Relaxed structures from a DFT study of these cases:
- C on O's site with added H near the interface of amorphous Al2O3 on β-Ga2O3(-201)
- C on O's site near the interface of amorphous Al2O3 on β-Ga2O3(-201)

They can include metastable forms and reference structures, such as a clean host or a free molecule. Learned potentials proposed many of the starting structures, and made any amorphous part.

A periodic cell (Al48CGa60HO161, charge +4, net moment 1 μB), relaxed in r2SCAN:
271
Lattice="10.5862 0 0 0.3246 10.5813 0 0 0 25.3893" pbc="T T T"
Al 0.483 9.92 0.008
Ga 5.992 8.65 0.131
Ga 3.715 6.627 0.201
Ga 9.918 2.24 0.316
Ga 7.851 0.114 0.399
Ga 1.737 4.205 0.431
O 3.414 4.832 0.841
O 5.471 6.916 0.811
O 1.022 2.646 1.086
O 0.434 5.475 1.08
O 7.632 9.051 1.051
O 4.801 9.921 1.113
O 9.621 0.447 1.167
O 3.926 1.889 1.238
O 6.25 3.985 1.16
O 8.423 6.084 1.158
O 6.692 1.395 1.282
O 2.645 7.655 1.275
O 10.51 8.466 1.31
O 1.884 10.407 1.302
O 8.87 3.341 1.429
Ga 6.499 5.841 1.99
Ga 4.378 3.731 2.076
Ga 3.24 9.245 2.129
Ga 2.121 1.572 2.205
Ga 1.071 7.145 2.203
Ga 8.735 7.993 2.168
Ga 5.112 0.761 2.394
Ga 7.311 2.863 2.46
Ga 9.425 4.914 2.462
Ga 10.876 10.084 2.604
O 4.992 5.266 3.144
O 7.176 7.307 3.15
O 2.815 3.169 3.183
O 3.365 0.361 3.294
O 5.553 2.487 3.349
O 9.935 6.686 3.251
O 7.717 4.585 3.368
O 2.095 6.019 3.441
O 4.302 8.172 3.424
O 1.53 8.799 3.376
O 0.68 1.039 3.486
O 9.296 9.425 3.471
O 10.556 3.93 3.593
O 6.463 10.242 3.558
O 8.342 1.766 3.652
Ga 3.818 6.465 3.901
Ga 6.024 8.488 3.923
Ga 1.706 4.333 4.041
Ga 7.824 0.085 4.122
Ga 10.061 2.244 4.077
Ga 3.235 0.509 5.12
Ga 9.811 6.85 5.098
Ga 5.415 2.626 5.177
Ga 7.613 4.722 5.189
Ga 1.435 8.922 5.188
O 4.917 0.962 5.814
O 9.288 5.208 5.781
O 0.881 7.278 5.778
O 3.092 9.438 5.775
O 7.077 3.071 5.863
O 1.534 4.487 5.931
O 6.458 5.92 5.926
O 3.692 6.596 5.86
O 8.644 8.028 5.913
O 5.887 8.636 5.85
O 10.846 10.136 5.925
O 7.651 0.284 6.017
O 2.126 1.701 5.966
O 9.938 2.391 5.953
O 4.271 3.815 5.958
Ga 6.25 10.28 6.795
Ga 0.566 1.106 6.911
Ga 8.259 2.029 6.912
Ga 2.701 3.255 6.943
Ga 4.887 5.376 6.881
Ga 1.944 6.221 6.945
Ga 7.123 7.415 6.9
Ga 4.113 8.303 6.886
Ga 9.294 9.552 6.889
Ga 10.366 4.14 6.958
O 9.394 0.718 7.874
O 5.33 7.115 7.935
O 7.493 9.212 7.928
O 0.957 2.886 7.979
O 3.149 5.015 7.988
O 0.419 5.633 8.05
O 2.595 7.776 8.021
O 4.772 9.849 7.995
O 8.827 3.518 8.054
O 1.562 0.073 8.22
O 3.756 2.204 8.212
O 5.932 4.408 8.237
O 10.278 8.493 8.184
O 8.114 6.42 8.258
O 6.736 1.658 8.437
Ga 3.28 0.51 8.695
Ga 1.367 8.963 8.713
Ga 7.665 4.723 8.794
Ga 9.83 6.819 8.799
Ga 5.291 2.854 8.872
C 7.222 1.224 9.649
Ga 9.169 0.773 9.71
Ga 0.723 3.054 9.816
Ga 2.926 5.152 9.833
Ga 5.271 7.117 9.761
H 3.661 8.77 9.759
Ga 7.498 9.229 9.764
O 6.33 0.318 10.233
O 0.167 1.375 10.371
O 2.446 3.459 10.393
O 4.628 5.573 10.444
O 6.859 7.682 10.442
O 9.159 9.661 10.364
O 3.132 0.528 10.581
O 10.168 4.251 10.647
O 4.069 8.403 10.556
O 1.318 9.078 10.601
O 5.274 2.837 10.727
O 7.463 4.814 10.686
O 1.812 6.353 10.666
O 9.656 6.97 10.685
Ga 1.275 0.279 11.525
Ga 3.46 2.46 11.714
Ga 5.645 4.577 11.739
Ga 0.272 5.765 11.671
Ga 10.076 8.703 11.707
Ga 7.881 6.692 11.756
Ga 2.338 7.839 11.754
Ga 6.292 1.654 11.943
Ga 8.689 3.893 11.859
Ga 4.432 10.079 11.919
O 4.656 1.143 12.636
O 1.903 1.785 12.553
O 10.698 10.278 12.592
O 7.514 0.461 12.671
O 9.664 2.568 12.723
O 4.095 3.979 12.699
O 6.303 6.101 12.695
O 8.483 8.23 12.69
O 5.68 8.926 12.696
O 2.788 9.564 12.691
O 6.949 3.298 12.758
O 1.277 4.674 12.838
O 9.094 5.499 12.817
O 0.663 7.541 12.813
O 3.464 6.859 12.929
Ga 9.204 0.889 13.282
Ga 0.785 2.99 13.375
Ga 7.317 9.416 13.443
Ga 2.928 5.171 13.497
Ga 5.146 7.312 13.493
Al 2.702 9.746 14.481
Al 6.865 3.403 14.624
Al 9.105 5.583 14.665
Al 0.515 7.67 14.668
O 6.289 1.755 14.949
O 4.381 10.066 14.866
O 8.545 3.94 15.013
O 1.224 0.289 15.128
O 9.035 0.941 15.084
O 10.749 6.002 15.125
O 0.683 2.947 15.178
O 5.633 4.556 15.221
O 2.091 8.272 15.223
Al 4.688 1.081 15.314
O 2.842 5.074 15.287
O 7.948 6.748 15.328
O 5.302 7.402 15.326
O 7.167 9.6 15.256
O 9.908 8.792 15.382
O 3.449 2.311 15.523
Al 6.393 6.087 15.942
Al 7.431 0.768 16.032
Al 1.716 1.734 16.116
Al 10.512 10.388 16.102
Al 9.636 2.86 16.21
Al 4.008 3.935 16.164
Al 5.425 9.062 16.232
Al 1.357 5.218 16.499
Al 8.398 8.366 16.472
O 5.242 0.332 16.893
O 7.932 2.383 16.909
O 10.579 1.448 17.022
Al 2.217 8.387 17.079
O 10.494 4.22 17.191
O 8.625 10.273 17.221
O 3.841 9.074 17.305
O 6.906 5.302 17.415
O 1.405 6.834 17.354
O 6.686 8.252 17.385
O 2.677 4.279 17.484
O 0.879 9.532 17.476
O 2.356 1.055 17.657
O 5.112 3.502 17.675
O 9.24 7.235 17.716
Al 3.819 0.165 18.034
Al 6.982 3.404 18.095
Al 8.198 5.946 18.401
Al 0.649 0.514 18.458
Al 0.258 7.403 18.712
Al 3.855 4.13 18.764
Al 7.944 0.524 18.862
Al 10.235 4.094 18.94
O 8.471 4.24 18.957
O 6.732 1.859 19.14
Al 6.664 8.32 19.184
O 9.55 0.831 19.472
O 10.666 5.75 19.567
O 2.139 7.9 19.589
O 4.404 0.436 19.688
O 4.24 5.577 19.664
O 4.955 8.368 19.738
O 0.56 2.887 19.833
O 7.502 6.826 19.762
O 7.705 9.642 19.761
O 1.299 0.114 20.004
O 3.555 2.926 20.008
O 10.317 8.562 19.961
Al 3.647 7.181 20.125
Al 5.287 2.041 20.265
Al 2.01 3.061 20.822
Al 1.3 9.075 20.841
Al 4.426 9.721 20.844
Al 0.051 1.256 20.939
O 5.879 3.7 20.936
Al 9.083 9.401 21.015
Al 5.065 5.276 21.334
Al 0.359 5.794 21.316
Al 8.001 6.416 21.43
O 1.708 4.648 21.664
O 9.277 5.184 21.843
O 4.117 6.84 21.811
O 2.944 9.382 21.809
O 10.576 10.229 21.872
O 5.456 1.45 21.964
O 1.603 1.819 21.961
O 0.933 7.304 22.002
O 8.671 7.934 22.009
O 6.428 6.195 22.108
O 5.584 9.29 22.102
O 9.507 2.162 22.183
O 8.174 10.519 22.281
Al 5.65 3.11 22.744
O 4.324 4.362 22.736
Al 6.197 0.044 22.754
Al 5.504 7.609 22.841
Al 8.928 3.685 22.885
Al 9.27 0.623 23.204
Al 2.694 4.736 23.163
O 7.234 3.677 23.479
Al 3.131 9.376 23.591
Al 1.779 1.696 23.686
Al 1.018 7.333 23.738
Al 8.649 8.202 23.765
O 6.934 7.913 24.026
O 3.089 0.503 24.112
O 2.107 3.382 24.15
O 2.236 6.098 24.223
O 4.3 8.127 24.215
O 0.26 0.999 24.336
O 9.913 6.978 24.267
O 1.544 8.922 24.269
O 5.307 2.398 24.399
O 9.794 4.063 24.415
O 9.429 9.689 24.393
O 6.251 10.477 24.515
O 8.283 1.64 24.663
Al 4.529 0.958 25.13
Al 6.856 2.862 25.121
Al 9.622 5.583 25.297

A periodic cell (Al48CGa60HO161, charge +5), relaxed in r2SCAN:
271
Lattice="10.5862 0 0 0.3246 10.5813 0 0 0 25.3893" pbc="T T T"
Al 0.494 9.913 0
Ga 5.997 8.645 0.123
Ga 3.724 6.618 0.191
Ga 9.929 2.231 0.312
Ga 7.859 0.107 0.395
Ga 1.752 4.194 0.43
O 3.427 4.824 0.839
O 5.48 6.908 0.799
O 7.64 9.042 1.045
O 1.036 2.635 1.082
O 0.448 5.464 1.074
O 8.436 6.072 1.148
O 4.812 9.913 1.107
O 9.629 0.438 1.165
O 3.939 1.882 1.232
O 6.266 3.974 1.15
O 6.701 1.383 1.281
O 2.652 7.644 1.265
O 10.519 8.455 1.302
O 1.893 10.395 1.293
O 8.89 3.324 1.437
Ga 6.511 5.828 1.971
Ga 4.39 3.72 2.073
Ga 3.25 9.233 2.114
Ga 2.136 1.558 2.196
Ga 1.083 7.131 2.193
Ga 8.747 7.979 2.154
Ga 5.122 0.751 2.386
Ga 7.322 2.852 2.452
Ga 9.439 4.901 2.453
Ga 10.887 10.069 2.594
O 5.008 5.254 3.138
O 7.191 7.288 3.135
O 2.83 3.153 3.183
O 9.948 6.67 3.241
O 3.375 0.346 3.282
O 5.566 2.476 3.348
O 7.733 4.57 3.363
O 2.104 6.007 3.442
O 4.305 8.158 3.414
O 1.537 8.783 3.368
O 0.699 1.02 3.484
O 9.308 9.412 3.469
O 10.57 3.924 3.595
O 6.468 10.228 3.558
O 8.351 1.76 3.66
Ga 3.83 6.45 3.89
Ga 6.033 8.467 3.889
Ga 1.723 4.319 4.037
Ga 7.832 0.073 4.101
Ga 10.079 2.232 4.051
Ga 3.236 0.49 5.103
Ga 9.83 6.822 5.083
Ga 5.423 2.611 5.176
Ga 7.629 4.701 5.178
Ga 1.446 8.902 5.177
O 4.917 0.946 5.8
O 9.3 5.19 5.787
O 0.889 7.263 5.784
O 5.894 8.587 5.823
O 3.099 9.42 5.771
O 9.972 2.374 5.937
O 7.087 3.055 5.867
O 1.55 4.468 5.933
O 6.471 5.879 5.939
O 3.702 6.574 5.86
O 8.659 7.996 5.897
O 10.864 10.117 5.933
O 7.649 0.272 6.012
O 2.148 1.68 5.98
O 4.282 3.798 5.963
Ga 6.24 10.23 6.722
Ga 0.589 1.088 6.912
Ga 8.309 2.027 6.853
Ga 2.719 3.237 6.948
Ga 4.899 5.349 6.889
Ga 1.962 6.202 6.933
Ga 7.139 7.377 6.881
Ga 4.117 8.274 6.875
Ga 9.305 9.522 6.859
Ga 10.389 4.125 6.953
O 9.379 0.704 7.862
O 5.337 7.091 7.937
O 7.506 9.166 7.887
O 0.963 2.868 7.982
O 3.162 5.001 7.996
O 2.603 7.761 8.024
O 4.79 9.83 7.962
O 8.838 3.49 8.053
O 0.442 5.607 8.057
O 1.576 0.066 8.236
O 3.768 2.202 8.243
O 10.274 8.479 8.187
O 5.93 4.384 8.276
O 8.121 6.395 8.275
O 6.701 1.741 8.526
Ga 3.311 0.49 8.681
Ga 1.37 8.951 8.699
Ga 7.674 4.69 8.809
Ga 9.848 6.79 8.787
Ga 5.205 2.925 9.035
C 7.131 1.022 9.504
Ga 9.156 0.751 9.694
H 3.637 8.713 9.744
Ga 7.574 9.088 9.705
Ga 0.711 3.051 9.815
Ga 2.907 5.158 9.835
Ga 5.252 7.071 9.762
O 6.317 0.221 10.065
O 0.136 1.371 10.367
O 2.442 3.46 10.394
O 9.158 9.646 10.364
O 4.619 5.529 10.467
O 6.841 7.64 10.451
O 4.057 8.374 10.548
O 3.177 0.533 10.579
O 1.315 9.082 10.592
O 10.16 4.238 10.672
O 7.458 4.768 10.716
O 1.799 6.36 10.663
O 9.651 6.966 10.674
O 5.309 2.79 10.871
Ga 1.261 0.275 11.511
Ga 3.459 2.47 11.714
Ga 0.265 5.763 11.665
Ga 10.087 8.687 11.698
Ga 5.646 4.564 11.812
Ga 7.872 6.673 11.762
Ga 2.334 7.842 11.75
Ga 8.675 3.9 11.923
Ga 4.422 10.078 11.905
O 1.878 1.789 12.516
O 7.489 0.449 12.609
O 10.685 10.27 12.586
Ga 6.216 1.775 12.693
O 9.648 2.55 12.734
O 6.287 6.128 12.701
O 8.487 8.22 12.68
O 5.667 8.941 12.69
O 2.77 9.573 12.678
O 4.522 1.129 12.779
O 4.08 3.97 12.754
O 1.267 4.684 12.843
O 9.103 5.53 12.821
O 0.662 7.558 12.817
O 3.447 6.865 12.933
O 6.996 3.426 12.955
Ga 9.189 0.866 13.282
Ga 0.775 2.992 13.345
Ga 7.322 9.392 13.418
Ga 2.91 5.183 13.514
Ga 5.123 7.328 13.495
Al 2.651 9.768 14.465
O 6.217 1.723 14.742
Al 9.131 5.665 14.656
Al 0.513 7.721 14.674
O 4.331 10.042 14.872
Al 6.995 3.39 15.004
O 8.682 4.024 15.042
O 1.182 0.329 15.112
O 8.946 0.944 15.073
O 10.767 6.061 15.134
Al 4.599 1.083 15.211
O 0.706 2.974 15.151
O 2.075 8.313 15.245
O 7.135 9.597 15.23
O 5.655 4.552 15.309
O 2.853 5.117 15.304
O 7.932 6.778 15.338
O 5.276 7.415 15.329
O 9.878 8.823 15.389
O 3.428 2.345 15.514
Al 7.301 0.725 16.019
Al 6.371 6.126 15.972
Al 1.704 1.763 16.096
Al 10.448 10.437 16.111
Al 9.714 2.964 16.167
Al 4.003 3.964 16.186
Al 5.396 9.072 16.217
Al 1.385 5.284 16.511
Al 8.385 8.349 16.464
O 7.644 2.539 16.638
O 5.266 0.404 16.805
O 10.518 1.515 17.011
Al 2.204 8.454 17.11
O 10.544 4.262 17.192
O 8.582 10.35 17.226
O 3.844 9.141 17.312
O 6.886 5.341 17.446
O 1.404 6.888 17.366
O 6.676 8.276 17.376
O 2.678 4.323 17.497
O 0.856 9.605 17.463
O 2.339 1.104 17.638
O 5.085 3.506 17.71
O 9.236 7.246 17.715
Al 3.83 0.236 17.999
Al 6.927 3.443 18.096
Al 8.219 5.941 18.407
Al 0.63 0.572 18.458
Al 0.254 7.408 18.726
Al 3.834 4.15 18.789
Al 7.941 0.498 18.901
Al 10.259 4.096 18.933
O 8.489 4.202 18.881
O 6.762 1.866 19.091
Al 6.663 8.305 19.186
O 9.549 0.854 19.467
O 4.434 0.454 19.649
O 10.647 5.755 19.568
O 2.143 7.931 19.573
O 4.229 5.597 19.672
O 4.958 8.37 19.733
O 0.575 2.883 19.817
O 7.516 6.814 19.765
O 7.707 9.622 19.774
O 1.299 0.139 19.989
O 3.554 2.926 20.014
O 10.319 8.575 19.958
Al 3.64 7.201 20.138
Al 5.303 2.057 20.242
Al 2.013 3.056 20.829
Al 1.308 9.102 20.828
Al 4.442 9.741 20.821
Al 0.053 1.258 20.946
O 5.892 3.712 20.899
Al 9.09 9.386 21.036
Al 5.066 5.286 21.328
Al 0.356 5.791 21.322
Al 8.003 6.411 21.44
O 1.706 4.645 21.661
O 9.276 5.173 21.836
O 4.115 6.848 21.817
O 2.958 9.397 21.786
O 5.48 1.455 21.935
O 10.587 10.227 21.867
O 1.6 1.816 21.963
O 0.943 7.3 21.992
O 8.685 7.922 22.017
O 6.426 6.198 22.105
O 5.591 9.299 22.088
O 9.51 2.158 22.177
O 8.185 10.517 22.274
Al 6.207 0.047 22.747
Al 5.658 3.109 22.729
O 4.327 4.351 22.711
Al 5.508 7.618 22.837
Al 8.934 3.678 22.883
Al 9.276 0.621 23.206
Al 2.702 4.733 23.157
O 7.237 3.674 23.464
Al 3.141 9.379 23.574
Al 1.786 1.694 23.687
Al 1.034 7.332 23.729
Al 8.659 8.192 23.775
O 6.941 7.914 24.018
O 3.098 0.504 24.102
O 2.116 3.381 24.145
O 2.254 6.098 24.215
O 4.31 8.137 24.208
O 0.266 0.996 24.333
O 9.93 6.971 24.263
O 1.555 8.923 24.254
O 5.314 2.393 24.381
O 9.799 4.054 24.412
O 9.437 9.685 24.388
O 6.261 10.476 24.507
O 8.289 1.637 24.658
Al 4.537 0.954 25.12
Al 6.861 2.856 25.106
Al 9.639 5.575 25.29

A periodic cell (Al48CGa60HO161, charge +3), relaxed in r2SCAN:
271
Lattice="10.5862 0 0 0.3246 10.5813 0 0 0 25.3893" pbc="T T T"
Al 0.475 9.92 0.014
Ga 5.982 8.651 0.131
Ga 3.704 6.626 0.208
Ga 9.909 2.236 0.32
Ga 7.841 0.115 0.401
Ga 1.729 4.202 0.439
O 3.407 4.829 0.839
O 5.463 6.912 0.801
O 7.626 9.048 1.042
O 1.014 2.64 1.082
O 0.427 5.472 1.078
O 4.792 9.924 1.111
O 9.612 0.446 1.165
O 3.92 1.89 1.243
O 6.239 3.985 1.168
O 8.411 6.073 1.158
O 6.683 1.398 1.28
O 2.628 7.658 1.272
O 10.497 8.465 1.309
O 1.871 10.407 1.306
O 8.847 3.34 1.416
Ga 6.486 5.838 1.989
Ga 4.368 3.729 2.083
Ga 3.227 9.246 2.135
Ga 2.105 1.571 2.216
Ga 1.058 7.145 2.211
Ga 8.722 7.994 2.172
Ga 5.098 0.762 2.405
Ga 7.3 2.856 2.472
Ga 9.407 4.903 2.471
Ga 10.857 10.086 2.612
O 4.978 5.268 3.136
O 7.16 7.304 3.132
O 2.799 3.169 3.176
O 9.922 6.676 3.246
O 3.349 0.359 3.295
O 5.544 2.481 3.36
O 7.709 4.567 3.384
O 2.085 6.006 3.429
O 4.291 8.162 3.405
O 1.507 8.796 3.379
O 0.66 1.04 3.488
O 9.274 9.432 3.463
O 6.458 10.235 3.546
O 10.545 3.909 3.588
O 8.334 1.757 3.654
Ga 3.804 6.46 3.905
Ga 6.011 8.483 3.917
Ga 1.69 4.326 4.049
Ga 10.044 2.233 4.123
Ga 7.807 0.084 4.15
Ga 3.209 0.502 5.128
Ga 9.803 6.827 5.099
Ga 5.405 2.608 5.197
Ga 7.607 4.685 5.213
Ga 1.402 8.919 5.198
O 3.072 9.419 5.75
O 4.902 0.939 5.802
O 9.287 5.182 5.773
O 3.681 6.584 5.848
O 0.879 7.255 5.756
O 5.87 8.619 5.826
O 7.063 3.041 5.902
O 4.253 3.814 5.935
O 1.518 4.473 5.93
O 6.449 5.906 5.901
O 8.636 8.018 5.872
O 10.811 10.138 5.923
O 7.617 0.28 6.037
O 2.094 1.695 5.96
O 9.899 2.374 5.986
Ga 6.233 10.247 6.796
Ga 0.53 1.102 6.938
Ga 2.689 3.246 6.943
Ga 4.879 5.37 6.874
Ga 7.124 7.395 6.877
Ga 4.093 8.291 6.872
Ga 9.272 9.534 6.903
Ga 8.212 2.01 7.027
Ga 10.349 4.122 6.977
Ga 1.929 6.211 6.952
O 9.351 0.69 7.918
O 5.322 7.114 7.912
O 7.501 9.145 7.88
O 0.942 2.867 7.986
O 3.139 5.005 7.982
O 0.415 5.614 8.05
O 2.582 7.765 8.002
O 4.741 9.838 7.954
O 8.82 3.529 8.075
O 10.296 8.449 8.14
O 1.556 0.056 8.193
O 3.762 2.204 8.175
O 5.916 4.434 8.223
O 8.126 6.399 8.226
O 6.751 1.729 8.643
Ga 3.273 0.52 8.669
Ga 1.36 8.955 8.716
Ga 7.643 4.726 8.811
Ga 9.829 6.801 8.806
Ga 5.285 2.872 8.884
Ga 5.268 7.118 9.74
H 3.715 8.827 9.734
Ga 7.535 9.133 9.727
Ga 9.084 0.74 9.779
Ga 0.694 3.018 9.83
Ga 2.916 5.135 9.834
C 7.141 1.208 9.947
O 6.257 0.041 10.18
O 9.209 9.557 10.308
O 0.144 1.336 10.369
O 2.398 3.465 10.407
O 6.884 7.591 10.412
O 3.115 0.531 10.537
O 4.587 5.624 10.467
O 4.106 8.435 10.526
O 1.338 9.069 10.592
O 5.116 2.996 10.7
O 10.155 4.234 10.657
O 7.453 4.808 10.69
O 1.817 6.357 10.666
O 9.663 6.937 10.686
Ga 1.306 0.277 11.505
Ga 6.412 1.736 11.749
Ga 3.491 2.487 11.718
Ga 5.606 4.605 11.748
Ga 0.28 5.753 11.657
Ga 2.366 7.859 11.735
Ga 10.081 8.692 11.715
Ga 7.878 6.679 11.771
Ga 4.537 10.123 11.816
Ga 8.677 3.892 11.872
O 4.767 1.183 12.515
O 1.932 1.785 12.553
O 2.857 9.592 12.647
O 10.724 10.271 12.59
O 7.527 0.476 12.709
O 9.673 2.573 12.739
O 6.298 6.104 12.716
O 8.485 8.225 12.692
O 5.69 8.928 12.697
O 6.944 3.345 12.761
O 4.08 4.004 12.756
O 9.094 5.497 12.83
O 0.678 7.547 12.805
O 1.266 4.687 12.856
O 3.46 6.883 12.938
Ga 9.215 0.882 13.271
Ga 0.802 2.984 13.366
Ga 7.321 9.443 13.422
Ga 2.913 5.201 13.508
Ga 5.148 7.334 13.489
Al 2.738 9.77 14.429
Al 6.855 3.421 14.592
Al 0.526 7.681 14.643
Al 9.114 5.581 14.671
O 4.406 10.095 14.868
O 6.311 1.781 14.994
O 8.538 3.942 15.035
O 1.259 0.293 15.126
O 9.076 0.962 15.089
O 10.757 6.019 15.132
O 0.704 2.951 15.176
O 5.635 4.569 15.234
O 2.109 8.294 15.186
Al 4.717 1.097 15.344
O 2.844 5.098 15.302
O 7.963 6.754 15.338
O 5.311 7.415 15.328
O 7.186 9.607 15.256
O 9.931 8.803 15.376
O 3.47 2.323 15.538
Al 6.403 6.098 15.94
Al 7.473 0.775 16.019
Al 1.74 1.74 16.114
Al 10.547 10.395 16.087
Al 9.652 2.852 16.201
Al 4.021 3.955 16.162
Al 5.446 9.074 16.223
Al 1.367 5.23 16.498
Al 8.412 8.38 16.46
O 5.251 0.329 16.916
O 10.609 1.449 17.022
O 7.979 2.362 16.958
Al 2.233 8.399 17.024
O 10.508 4.224 17.189
O 8.644 10.271 17.217
O 3.852 9.071 17.301
O 6.917 5.313 17.416
O 1.432 6.851 17.35
O 6.698 8.258 17.385
O 2.688 4.288 17.493
O 0.9 9.531 17.472
O 2.373 1.056 17.663
O 5.127 3.51 17.684
O 9.26 7.249 17.715
Al 3.829 0.156 18.038
Al 7 3.412 18.095
Al 8.21 5.965 18.394
Al 0.668 0.513 18.453
Al 0.284 7.423 18.707
Al 7.955 0.546 18.842
Al 3.867 4.134 18.766
Al 10.245 4.107 18.934
O 8.482 4.261 18.963
O 6.738 1.873 19.155
Al 6.671 8.336 19.178
O 9.559 0.837 19.471
O 10.683 5.761 19.564
O 2.137 7.893 19.622
O 4.406 0.442 19.696
O 4.249 5.58 19.672
O 4.96 8.375 19.74
O 0.563 2.899 19.837
O 7.511 6.842 19.759
O 7.71 9.662 19.753
O 1.305 0.118 20.008
O 3.561 2.935 20.016
O 10.322 8.572 19.962
Al 3.655 7.184 20.127
Al 5.293 2.047 20.27
Al 2.013 3.07 20.824
Al 1.302 9.08 20.848
Al 4.426 9.726 20.848
Al 0.053 1.264 20.935
O 5.883 3.705 20.952
Al 9.084 9.415 21.007
Al 5.069 5.281 21.341
Al 0.365 5.804 21.312
Al 8.006 6.428 21.423
O 1.712 4.657 21.668
O 9.28 5.194 21.841
O 4.122 6.848 21.815
O 2.946 9.392 21.819
O 10.577 10.239 21.872
O 5.454 1.457 21.972
O 1.604 1.828 21.963
O 0.925 7.311 22.014
O 8.671 7.947 22.007
O 6.434 6.204 22.105
O 5.589 9.295 22.102
O 9.507 2.171 22.183
O 8.174 10.529 22.279
O 4.326 4.372 22.748
Al 6.198 0.051 22.756
Al 5.651 3.116 22.755
Al 5.505 7.616 22.842
Al 8.928 3.694 22.884
Al 9.269 0.628 23.204
Al 2.693 4.741 23.17
O 7.235 3.684 23.489
Al 3.127 9.383 23.599
Al 1.775 1.701 23.689
Al 1.012 7.337 23.747
Al 8.647 8.205 23.765
O 6.932 7.917 24.025
O 3.086 0.511 24.118
O 2.103 3.387 24.153
O 2.236 6.107 24.224
O 4.299 8.138 24.215
O 0.257 1.001 24.336
O 9.906 6.979 24.272
O 1.54 8.927 24.274
O 5.308 2.402 24.406
O 9.794 4.067 24.412
O 9.427 9.691 24.39
O 6.248 10.48 24.515
O 8.279 1.638 24.66
Al 4.528 0.961 25.139
Al 6.858 2.865 25.134
Al 9.615 5.581 25.301
